When one N2 molecule in BSG (Si30B8O72, B:Si = 4:15) is calculated with transition-state theory on PBE0-D3(BJ) on r2SCAN+rVV10 geometries (remark: not checked against measurements; the glass is a bond-switching model; may hold only below about 10^5 Pa; uncertain by an order of magnitude or more; a real film may be far more permeable), the log₁₀[P/(mol m⁻¹ s⁻¹ Pa⁻¹)] for the dilute gas at 25 °C, 5-cell median is -29.4.